Simulation summary

Formula & System & Functional & Remark & Result \\
\hline
amorphous In-Ga-Zn oxide (In:Ga:Zn = 1:3:2) & Zn atom (bonded to 5 O; to 4 O without the defect; 3.46 Å from the defect) at an O vacancy (charge +2; the missing O was bonded to 3 Ga; nearest metals Ga at 1.7 Å, Ga at 1.9 Å, Zn at 3.1 Å, Zn at 3.3 Å and Ga at 3.4 Å) & LAK on r2SCAN geometries & such values missed their lab check; a learned potential made the glass; includes a lasting rearrangement of the glass & C_Q (e²qQ/h) of ⁶⁷Zn -19.3 MHz \\
low-density amorphous InGaZnO4 (4.75 g/cm³) & Zn atom (bonded to 4 O; 3.82 Å from the defect) at interstitial H (charge -1; as H on metal; nearest metals In at 1.8 Å, Ga at 3.0 Å, Ga at 3.0 Å, In at 3.0 Å and Zn at 3.1 Å) & LAK on r2SCAN geometries & such values missed their lab check; a learned potential made the glass; usually not the lowest form at this charge; the sign means little, as η is near 1 & C_Q (e²qQ/h) of ⁶⁷Zn 25.2 MHz \\
amorphous Ga-Zn mixed oxide with a molar Ga-to-Zn ratio of 1:2 & Zn atom (bonded to 3 O at 1.81 to 1.92 Å), quenched sample no. 1, free of defects & DFT-r2SCAN & such values missed their lab check; a learned potential made the glass & C_Q (e²qQ/h) of ⁶⁷Zn 54.6 MHz; electric-field-gradient (EFG) asymmetry η 0.57 \\
amorphous Ga-Zn mixed oxide with a molar Ga-to-Zn ratio of 1:5 & Zn atom (bonded to 4 O at 1.90 to 2.01 Å) (the lower in coupling of 2 such), quenched sample no. 2, free of defects & DFT-r2SCAN & such values missed their lab check; a learned potential made the glass & C_Q (e²qQ/h) of ⁶⁷Zn -17.1 MHz; electric-field-gradient (EFG) asymmetry η 0.32 \\
amorphous multicomponent oxide with In, Ga and Zn cations in a mole ratio of 2:1:2 & Zn atom (bonded to 5 O; 3.14 Å from the defect) at interstitial H (charge -1; as a hydroxyl; nearest metals Zn at 2.5 Å, In at 2.7 Å, Ga at 2.7 Å, Ga at 2.9 Å and Ga at 3.0 Å) & LAK on r2SCAN geometries & such values missed their lab check; a learned potential made the glass; it may ionize in a larger cell; metals trap two of the electrons, and in HSE06 such forms are almost never as stable as charge +1; includes a lasting rearrangement of the glass & C_Q (e²qQ/h) of ⁶⁷Zn -15.9 MHz \\
amorphous multicomponent oxide with In, Ga and Zn cations in a mole ratio of 5:1:3 & Zn atom (bonded to 4 O; 3.20 Å from the defect) at an O vacancy holding one H (charge -1; as H on metal; the missing O was bonded to 3 In and 1 Zn; nearest metals In at 1.7 Å, Zn at 2.1 Å, In at 2.5 Å, In at 2.6 Å and In at 3.4 Å) & HSE06 on r2SCAN geometries & such values missed their lab check; a learned potential made the glass; it may ionize in a larger cell; metals trap two of the electrons, and in HSE06 such forms are almost never as stable as charge +1 & C_Q (e²qQ/h) of ⁶⁷Zn 17.9 MHz \\
amorphous Ga-Zn mixed oxide with a molar Ga-to-Zn ratio of 1:1 & Zn atom (bonded to 5 O at 1.94 to 2.19 Å), quenched sample no. 2, free of defects & r2SCAN with semicore states & such values missed their lab check; a learned potential made the glass & C_Q (e²qQ/h) of ⁶⁷Zn 9.3 MHz \\
amorphous In-Zn oxide (In:Zn = 1:3) & Zn atom (neighbours O at 1.89, 1.99, 2.00 and 2.02 Å; nearest metal Zn at 2.61 Å; 3.93 Å from the defect) at interstitial H (charge +1; as a hydroxyl; nearest metals Zn at 2.5 Å, In at 2.6 Å, Zn at 2.6 Å, Zn at 2.6 Å and Zn at 2.6 Å) & HSE06 on r2SCAN geometries & such values missed their lab check; a learned potential made the glass & C_Q (e²qQ/h) of ⁶⁷Zn -17.8 MHz; electric-field-gradient (EFG) asymmetry η 0.68 \\